DFT results

1. Li5Cl4Br in I4/mmm, at 12 GPa: PW91 effective mass of electrons 0.42 mₑ
2. BaSrCoNiO5 in Pmmm, at 6 GPa: DFT (LDA) atomic volume 11.6 Å^3/atom
3. NbW in Cmmm: LAK DOS at EF 0.751 states/eV per atom, average electron speed at the Fermi level 6.457 10⁵ m/s
4. Au3In2Ag in C2/m: DFT-PBEsol DOS within ~0.2 eV of EF 0.253 states/eV per atom
5. NaLiAsPN4 in I-4, -1.5% uniaxial strain along [001]: DFT-PBEsol atomic volume 10.9 Å^3/atom
6. Sn3GeSe4, two-dimensional crystal: HSE06@PBE theoretical E_gap 1.53 eV
7. Ga3AlN3Sb in P3m1: DFT (LDA) (remark: doubtful) DOS within ~0.2 eV of EF 0.127 states/eV per atom
8. B2 ScRu in Pm-3m: DFT-PBEsol (remark: without LO-TO splitting) highest Γ-point phonon frequency 220 cm⁻¹
9. ZnSnO3 (zinc metastannate) in R32: SCAN orientationally averaged effective hole mass (harmonic average) 1.764 mₑ
10. α-quartz-type carbon dioxide: HSE06@PBE theoretical E_gap 8.55 eV
11. B4AlNP4 in R3m: PET-OMat-S (machine-learned potential) atomic volume 11.7 Å^3/atom
12. graphite (C) in P63/mmc, +2% biaxial strain in the (0001) plane: r²SCAN+rVV10 (remark: doubtful) min. optical phonon freq. at Γ (imag. as negative) 39.06 cm⁻¹
13. CdZn4SSe4 in Imm2, +1.2% shear strain between [001] and [100]: DFT-r2SCAN ⟨dNN⟩ 2.425 Å, smallest first-neighbour distance of zinc 2.332 Å, maximum first-shell bond length around zinc 2.467 Å
14. HfSiS in P4/nmm, +2% biaxial strain in the (001) plane: AM05 E_strain 12.37 meV/atom, average in-plane normal stress (+ tensile, − compressive) 6.053 GPa
15. ScInO3 in R3c: RPBE effective mass of electrons 0.40 mₑ
16. TaRhCu2 in P4/mmm: SevenNet-0 (machine-learned potential) formation energy per atom -0.08 eV/atom
17. TaNbV2O10 in Pm, +1.12% shear strain between [010] and [100]: DFT-PBE ⟨dNN⟩ 1.776 Å, smallest first-neighbour distance of vanadium 1.596 Å, maximum first-shell bond length around vanadium 1.756 Å
18. Mg5ZnO6 in C2/m, -1.5% biaxial strain in the (010) plane: DFT-PBE effective mass of electrons 0.33 mₑ
19. Hf3W5N8 in Pmm2: PET-OMat-S (machine-learned potential) formation energy per atom -0.71 eV/atom
20. GaAl3N4 in Pm, +2.4% uniaxial strain along [100]: PET-OMAD-S (machine-learned potential) atomic volume 10.8 Å^3/atom
21. Ge5Sn in I-4m2, +0.75% uniaxial strain along [001]: DFT-PBE DOS within ~0.2 eV of EF 0.062 states/eV per atom, E_strain 0.324 meV/atom, uniaxial tensile stress (negative in compression) 0.528 GPa
22. VCl2I2 in Cmmm, on the lattice of TaCl2I2: DFT (LDA) highest spin magnetic moment among all atomic sites 1.068 μB
23. Ag2AlGaTe4 in I-4: DFT-r2SCAN theoretical min. direct gap 1.143 eV
24. YIn2N3 in P-3m1: DFT-PBEsol (remark: doubtful) orientationally averaged effective hole mass (harmonic average) 0.647 mₑ